crystal	symmetry	functional	remark	result
tetragonal NiPd7Se2	I4/mmm	a learned potential, on a structure that the potential relaxed and DFT didn't	-	mean atomic volume of the structure optimised with a machine-learned potential and not with DFT 15.72 Å^3/atom; MLFF formation energy E_form of the MLFF-optimised structure without DFT re-optimisation -0.102 eV/atom; machine-learned force field energy above the hull of competing phases (MLFF-optimised geometry, not optimised by DFT) 98 meV atom⁻¹
monoclinic OsTbTe4Tm4	Cm	r2SCAN+rVV10	4f moments left out; the magnetic order is undecided	magnetic moment per atom 0.08 μ_B/atom
orthorhombic As2NbTi3	Pmm2	DFT-r2SCAN	-	density 6.62 g/cm^3; atomisation energy per atom 5.20 eV/atom; Fermi-level density of states 0.838 per eV per atom
BeSiB2N4	Pc	DFT-r2SCAN	-	magnetic moment per atom 0.00 μ_B/atom